optB88-vdW//rev-vdW-DF2 run on reaction MoCp(CO)2(NO)* → MoCp(CO)(NO)* + CO* on Mo(110) precovered with 4.6 H per nm², 1.75 nm² cell (remark: the same calculation in rev-vdW-DF2 missed its lab check on clean surfaces' barriers) finished: forward activation barrier from the adsorbed reactant = 0.53 eV, TS energy vs. gas-phase reactant = -5.36 eV, transition-state energy relative to that on the clean surface, both referenced to the gas phase = 0.06 eV
ωB97M-V//r2SCAN+rVV10 run on GeH4 adsorption on hydroxylated hexagonal La2O3(0001), OH coverage 10.0 nm⁻², coverage 0.83 per nm², intact (remark: not checked against measurements; one of several forms of this termination; the surface is metastable, as it has a lower form) finished: adsorption energy (negative if bound) = -0.35 eV
DFT (LDA) run on 2L BN (parallel stacking, Ab Bc → Ab Ca sliding), at -4% biaxial strain, sites lettered from the bottom, anions in capitals (remark: not checked against measurements; the LDA lacks long-range dispersion) finished: interlayer binding energy = 10.49 meV/Å^2
transition-state theory on r2SCAN+rVV10 run on amorphous Si3N4 with 4.3 NH2 and 4.3 NH per nm², (1-ethyl-1,4-cyclohexadiene)(ethylbenzene)ruthenium adsorbed on a full inhibitor layer of acetylacetone (enol) (bound by Hacac + NH2* → C5H7O2* + NH3; 3.4 per nm²), less one molecule per cell,, 1.16 nm² cell, gas at 10 Pa (remark: not checked against measurements; one patch of a glass that a learned potential made; the slab has a lower form; with estimated vibrations) finished: log10 θ_mol,eq (fractional, non-reactive) at 250 °C = -7.9